ZnRhCo2C (space group P4/mmm) was studied in PBEsol+SOC, where its mean density of states in a window of roughly ±0.2 eV centred on E_F equals 0.728 states/eV per atom, its maximum local spin moment equals 0.505 Bohr magnetons and its magnitude of the largest atomic orbital magnetic moment equals 0.011 Bohr magnetons.
Within GGA-PBEsol, NiAgSn2 (space group No. 11) (-4.5% strain along [010], no Poisson relaxation) is found to have a mean density of states in a window of roughly ±0.2 eV centred on E_F of 0.357 states/eV per atom, an E_strain of 15.68 meV atom⁻¹ and a uniaxial stress σ (positive in tension) of -6.447 GPa.
CaPd5AlGa (space group No. 65) was studied in MS2, where its mean density of states in a window of roughly ±0.4 eV centred on E_F equals 0.340 states/eV per atom.
MgAgP (space group No. 129) was studied in GGA-PBEsol, where its elastic constant C44 equals 39.05 GPa, its Poisson's ratio (Voigt–Reuss–Hill average) equals 0.320, its longitudinal wave velocity of the polycrystalline aggregate equals 5.105 km/s, its polycrystalline shear wave velocity equals 2.626 km/s and its Debye temperature from elastic constants equals 338.6 K.
Within v2-sregTM, La2CoPt3Ge4 (space group No. 115) (ferromagnetic) is found to have a mean density of states in a window of roughly ±0.4 eV centred on E_F of 0.496 states/eV per atom, a spin polarization P close to the Fermi level of 2.79 % and a maximum local spin moment of 1.166 Bohr magnetons.
Within LDA, α-nitrogen (N) (pressurized to 2 GPa) is found to have a volume of 14 A^3/atom.
TiSn2NbTe8 (space group No. 156) was studied in LDA, where its formation energy per atom equals -0.3 eV atom⁻¹.
Within GGA-PBEsol, MgCdHg2Se4 (space group No. 2) (-2.4% equibiaxial strain in (010)) is found to have a m_e* of 0.39 m_0.
Na2SeS (space group P63mc) was studied in QSGW, where its calculated electronic band gap equals 3.4 eV.
Ru4CoAl5 (space group P4/mmm) (on the lattice of Cu4CoAl5) was studied in PBEsol+DMFT, where its calculated electronic band gap equals 0.0 eV.
Within GGA-PBEsol, NaTbSe2 (space group No. 166) (biaxially strained by +3% in the (11-20) plane, cell otherwise fixed) is found to have a maximum local spin moment of 5.754 Bohr magnetons, an E_strain of 11.89 meV atom⁻¹ and an average in-plane normal stress (+ tensile, − compressive) of 2.426 GPa.
C17H22B10 (space group No. 2) was studied in PBEsol+D3(BJ), where its calculated min. direct gap equals 2.043 eV.
LiAg3 (space group No. 221) (in the unit cell of PtAg3) was studied in GGA-PBEsol, where its elastic constant C44 equals 43.74 GPa, its Poisson's ratio (Voigt–Reuss–Hill average) equals 0.339, its longitudinal wave velocity of the polycrystalline aggregate equals 3.755 km/s, its polycrystalline shear wave velocity equals 1.852 km/s and its Debye temperature from elastic constants equals 245.2 K.
Within SevenNet-l3i5 (machine-learned potential), Zr3TiIn2C2 (space group No. 156) is found to have a formation energy per atom of -0.7 eV atom⁻¹.
MgPbSe2 (space group No. 123) was studied in WC (remark: without LO-TO splitting), where its maximum zone-center phonon frequency (no LO-TO splitting) equals 140 1/cm.
phenyl cyanide (C7H5N) (space group No. 7) was studied in LDA (remark: doubtful: it includes the strain energy of another functional's geometry), where its formation energy per atom equals 0.2 eV atom⁻¹.
Within GGA-PBEsol, Ti2Pt2InSb (space group No. 122) (remark: doubtful) is found to have a m_e* of 0.68 m_0.
Within r2SCAN+rVV10, HfTiSe2Te2 (space group No. 156) (pressurized to 1.5 GPa) is found to have a volume of 25 A^3/atom.
Sn2Ge2SSe3 (space group No. 65) was studied in WC (remark: doubtful: it includes the strain energy of another functional's geometry), where its formation energy per atom equals -0.3 eV atom⁻¹.
Within r²SCAN, y-YPS (shear strain of +2.25% between the [001] and [010] directions) is found to have an E_strain of 1.677 meV atom⁻¹ and a shear component of the stress tensor of 1.860 GPa.
Within GGA-PBEsol, NiInSn (space group R3m) is found to have a mean density of states in a window of roughly ±0.2 eV centred on E_F of 0.590 states/eV per atom and a mean Fermi velocity ⟨v_F⟩ of 6.160 10⁵ m/s.
Within rev-vdW-DF2, WS2 (space group P-6m2) (+1.5% biaxial strain in the (0001) plane, other dimensions held) (remark: doubtful) is found to have a m_e* of 0.45 m_0.
Within PET-OMAD-S (machine-learned potential), V3SeS (space group Cmcm) (remark: doubtful: it includes the strain energy of another functional's geometry) is found to have a formation energy per atom of -0.7 eV atom⁻¹.
Within MACE-MPA-0 (machine-learned potential), TiMnPtZn (space group I-4m2) (remark: doubtful) is found to have a compression modulus of 159 GPa.
B2Al5As4Bi3 (space group No. 160) was studied in GGA-PBEsol, where its mean density of states in a window of roughly ±0.4 eV centred on E_F equals 0.154 states/eV per atom.
ZrRh8 (space group No. 139) was studied in LAK, where its mean density of states in a window of roughly ±0.2 eV centred on E_F equals 1.186 states/eV per atom.
ordered Ti0.5Hf0.5Mn2 (space group No. 164) was studied in GGA-PBEsol, where its formation energy per atom equals -0.3 eV atom⁻¹.
Ta5Mn4Ni (space group No. 123) (+1% equibiaxial strain in (001)) was studied in r²SCAN, where its volume equals 14 A^3/atom.
Within PET-OMat-S+D3(BJ) (machine-learned potential), HfPt2S2Se4 (space group No. 8) is found to have a volume of 21 A^3/atom.
Within GGA-PBEsol, La4SnPTe2 (space group P2/m) is found to have a compression modulus of 61 GPa.
Within HSE06, Mn4FePtCo4 (space group P4mm) (remark: doubtful: the cell isn't fully relaxed) is found to have a formation energy per atom of -0.1 eV atom⁻¹.
Within HSE06, CsScS2 (space group No. 194) (in the unit cell of CsTmS2) is found to have a calculated min. direct gap of 3.471 eV.